First-principles data

rhombohedral tungsten(IV) sulfide, In incorporated on the W sublattice, substituted fraction x = 1/16 by LDA (remark: doubtful: it includes the strain energy of another functional's geometry) -> substitution energy 5.40 eV
Sn2CdMgP4 (I-4), Sb incorporated on the Cd sublattice, substituted fraction x = 1/4 by PBEsol -> substitution energy 2.29 eV
TiZr3N4 (Pm-3m), Mo incorporated on the Ti sublattice, substituted fraction x = 1/4 by MACE-MPA-0 (machine-learned potential) -> substitution energy 2.38 eV
Sn2SiGe3 (P3m1), In substituting for Sn (next to 4 Ge), 1 in 8 by PBE -> substitution energy 0.24 eV